Simulation summary

beta-Ca3N2, (0001) face; r²SCAN; work function 2.56 eV
Ti-Cu-Zn compound Ti2CuZn3 (space group No. 194), (21-30) face; r²SCAN; work function 4.15 eV
Ti-Rh-Bi compound TiRhBi3 (space group No. 65), (010) face; r2SCAN+rVV10; work function 4.14 eV
lanthanum rhodium selenide La3RhSe2 (space group No. 164), (01-12) face; r²SCAN; work function 2.71 eV
Pd-Au compound PdAu (space group No. 141), (112) face; r²SCAN; work function 5.30 eV
silver tin fluoride Ag6SnF12 (space group No. 148), (11-20) face; r²SCAN; work function 6.37 eV
Na-Pd-Pb compound NaPd2Pb (space group No. 225), (331) face; r2SCAN+rVV10; work function 3.34 eV
AgSbSe (space group No. 2), (1-11) face; r2SCAN+rVV10; work function 4.82 eV